sinoite (Si2N2O), Sb dopant on a Si site, net spin 1 μB at charge 0 and 0 μB at charge -1 / HISS (remark: such values missed their lab check) / reorganization energy in charge state 0, from the optimized geometry of charge state -1: 1.35 eV / electron–phonon coupling strength (Huang–Rhys factor) in charge state 0, from the geometry of charge state -1: 39 / energy of the effective phonon mode at charge 0, 1D configuration coordinate for the 0/-1 transition: 30 meV / reorganization energy in charge state -1, from the optimized geometry of charge state 0: 1.47 eV / electron–phonon coupling strength (Huang–Rhys factor) in charge state -1, from the geometry of charge state 0: 38 / energy of the effective phonon mode at charge -1, 1D configuration coordinate for the 0/-1 transition: 34 meV
amorphous In-Ga-Zn oxide (In:Ga:Zn = 1:1:2), Zn atom (bonded to 4 O; 2.25 Å from the defect) at an O vacancy holding two H (charge +2; as one H on metal and a hydroxyl; the missing O was bonded to 2 In and 2 Zn; nearest metals Zn at 1.9 Å, In at 2.2 Å, In at 2.5 Å, Zn at 2.6 Å and Ga at 3.3 Å) / LAK on r2SCAN geometries (remark: such values missed their lab check; a learned potential made the glass) / ⁶⁷Zn quadrupole coupling C_Q (eQV_zz/h): 22.1 MHz
4H-SiC in P6_3mc, no. 186, pair made of an O interstitial defect and a Be dopant on a Si site, 4H polytype, charge -1, spin 1/2, on the quasi-cubic site of Si, about Cs symmetry, nucleus: O with 1 C at 1.36 Å, 1 Si at 1.67 Å and 1 Be at 1.78 Å, part of the defect, 1.36 Å from the atom with the most spin / HSE06 hybrid DFT / integrated p spin density inside the atomic PAW sphere: 0.062 electrons
Ga-Zn-O in the amorphous phase (Ga:Zn at. ratio 1:2), O atom (of those within 4 Å) whose 1s level changes most at an O vacancy holding two H (charge 0) / HSE06 ΔSCF on r2SCAN geometries (remark: not checked against measurements; a learned potential made the glass; some sites include a lasting rearrangement of the glass) / ΔE_B(O 1s) relative to the O average in the defect-free film (mean of 7 sites): -0.21 eV / lowest O 1s core-level shift among 7 sites, relative to the mean O 1s binding energy of the defect-free film: -1.24 eV / maximum ΔE_B(O 1s) over 7 sites, referenced to the mean for O in the defect-free film: 0.25 eV / 1-standard-deviation spread of the O 1s XPS chemical shift over 7 sites: 0.52 eV
cubic La2O3 in Ia-3, interstitial Au / r2SCAN with HSE06 band edges (remark: a lower state may be missing; the carriers may be the host's own; a further charge may be stable) / highest thermodynamically stable charge state: 3 e
the reaction CCHCHCHCCHCHC* → CHCHCCHCHCHC* + C* on Pt(111) / harmonic transition-state theory on r2SCAN+rVV10//rev-vdW-DF2 (remark: the same calculation in rev-vdW-DF2 missed its lab check on barriers) / log10(k_f/s⁻¹) at 200 °C: -1.4 / log10(k_f/s⁻¹) at 300 °C: 1.0 / log10(k_f/s⁻¹) at 400 °C: 2.8 / log10 of the site-normalized backward rate constant in s⁻¹ at unit coverages, 300 °C: -2.6
otherwise clean GaN(10-10) surface, reaction Ga(CH3)3(g) + NH2* → NH(Ga(CH3)2)* + CH4(g) (exchange with a surface group; the two bonds swap partners) at a surface Ga atom, a neighbouring N bears H, 1.32 nm² cell / rev-vdW-DF2//r2SCAN+rVV10 (remark: not checked against measurements) / E_ads before reaction (negative = bound): -1.37 eV / E(separated products) − E(separated reactants): -1.30 eV / reaction energy excluding product desorption (separated reactants to adsorbed products): -1.53 eV / energy needed to release the adsorbed product into the gas phase: 0.24 eV
GaAlAs2 (space group P-4m2) in which Si replaces 6.25% of the Ga atoms (6.8×10²⁰ cm⁻³), ordered alloy, periodic array of neutral dopants, at the undoped r2SCAN lattice, no spin-orbit coupling / r2SCAN meta-GGA (remark: not checked against measurements) / energy shift on doping of the lowest component of the split conduction band minimum: -0.224 eV / spectral weight of the lowest level formed by splitting of the conduction band edge E_c: 35 % / ΔE of the second-lowest split CBM level (doped minus undoped): -0.066 eV / unfolded spectral weight of the second-lowest component of the split conduction band minimum: 48 % / doping-induced shift of the third-lowest sublevel of the split conduction band edge: 0.031 eV / share of spectral weight in the third-lowest sublevel of the split CBM: 12 %
hydroxylated m-ZrO2(001) (7.5 μ-OH per nm²), band of the O-H stretch of weakly hydrogen-bonded OH bonded to two Zr (one mode per cell) at the reacting site after the step O-H* + MoO2Cl2 → O-MoO2Cl* + HCl, 1.1 nm² cell / DFT (PBEsol) (remark: not checked against measurements; the product may have lower forms) / IR band intensity per simulation cell (electric field along the surface normal): 43 km/mol
atomic P on the Si-terminated NbSi2(10-12) surface, 1.0 P atoms/nm², most stable site / r2SCAN+rVV10 on rescaled rev-vdW-DF2 geometries (remark: the same calculation in rev-vdW-DF2 missed its lab check on pure metals) / energy change on dissociating gaseous PH3 into one P adatom and 3/2 H2(g) (negative if energy is released): -1.42 eV
Zn monomer at a close-packed step on Mo(110) / RPBE (remark: the same calculation in r2SCAN+rVV10 missed its lab check on metal adatoms) / adsorption energy at the base of the step, with respect to an isolated atom (negative means binding): -1.581 eV
α-quartz SiO2, pair made of a K interstitial defect and an Al dopant on a Si site, in its lowest form at each charge / r2SCAN meta-GGA (remark: depends on the cell's size; not checked against measurements) / relaxation volume ΔV_rel of the 0 charge state: 44.2 Å^3 / rate of change of formation energy with (001) in-plane biaxial tensile strain at charge 0: -213 meV/% / rate of change of the formation energy with uniaxial-stress tensile strain along [100], q = 0, lowest value over orientations: -124 meV/% / strain sensitivity of the defect formation energy under [100] uniaxial tensile stress, signed maximum over orientations (q = 0): -66 meV/%
H-terminated Ge(001)-(2×1) except at the reaction site, reaction I* + H* → HI(g) (recombinative desorption) at the two atoms of one dimer (Ge-I and Ge-H), 2.56 nm² cell / HSE06-D3(BJ)//r2SCAN+rVV10 with a ωB97M-V cluster correction (remark: not checked against measurements) / reaction energy with products at infinite separation: 2.51 eV
the aqueous cleavage of the Ge-Si bond of GeH2-Si on an edge of a ten-atom cage cut from silicon and capped with H, as on a (100) face, with Si elsewhere (a cluster model of SiGe) by F⁻, 3 further explicit waters, etchant at 1 mol/L, direct path with no adduct / PBE0-D3(BJ)/SMD//B3LYP-D4 (remark: this method missed its lab check; the change with temperature is unreliable; ωB97M-V's barriers for Ge and SiGe are far above those from measured etch rates) / lg(k/s⁻¹) per bond from Eyring theory at 80 °C and c(etchant) = 1 mol/L: -12.5
monoclinic (P21/c) HfO2 with Y on 3.12% of the cation sites and P on 3.12% of the cation sites, stress-free, one quasi-random Hf30YPO64 cell / HSE06 on r2SCAN+rVV10 geometries (remark: not checked against measurements) / energy of the highest filled state with respect to the polar Pca2_1 phase's, with the anions as the alignment reference: 0.02 eV / E_CBM − E_CBM(polar Pca21 phase), aligned at the anions: -0.07 eV
reaction Rh(MeCp)(chd)* → Rh(cyclo[C(CH2)CHCHCHCH])(chd)* + H* on Rh(211) precovered with 1.7 (MeCp) per nm², 1.78 nm² cell, chd: 1,3-cyclohexadiene / harmonic transition-state theory on rev-vdW-DF2 (remark: this method missed its lab check on clean surfaces' barriers; the layer has a lower arrangement that the search missed; may be too fast, as any rise to the separated fragments isn't counted) / log10 of the reactive sticking probability at 300 °C, assuming no blocking by the layer: 0.0